Simulation summary

tetragonal ZrO₂, B_O center, μ_i = μ_i(pure element) for every species; r²SCAN with HSE06 band edges (remark: an unsure finite-size correction; not checked against measurements); formation energy with Fermi level in mid gap 0.48 eV; most stable charge with Fermi level in mid gap 5 e
zinc-blende AlAs in F4̄3m, Zn_Al center, μ_i = μ_i(pure element) for every species; HSE06 (remark: not checked against measurements); formation energy with Fermi level in mid gap 0.87 eV; most stable charge with Fermi level in mid gap -1 e; formation energy with Fermi level at valence band top (charge 0) 1.59 eV; formation energy with Fermi level at valence band top (charge -1) 1.91 eV
cubic GaSb, Cu_Ga center, μ_i = μ_i(pure element) for every species; rev-vdW-DF2 with HSE06 band edges (remark: an unsure finite-size correction; not checked against measurements); formation energy with Fermi level in mid gap 0.83 eV; most stable charge with Fermi level in mid gap -2 e
2H-WSe₂, Mn_W center, μ_i = μ_i(pure element) for every species; HSE06 (remark: a hybrid suits this metal reservoir poorly; not checked against measurements); formation energy with Fermi level in mid gap 1.77 eV; most stable charge with Fermi level in mid gap 0.00 e; formation energy with Fermi level at valence band top (charge +1) 1.42 eV; formation energy with Fermi level at valence band top (charge 0) 1.77 eV; formation energy with Fermi level at valence band top (charge -1) 2.64 eV; formation energy with Fermi level at valence band top (charge -2) 3.87 eV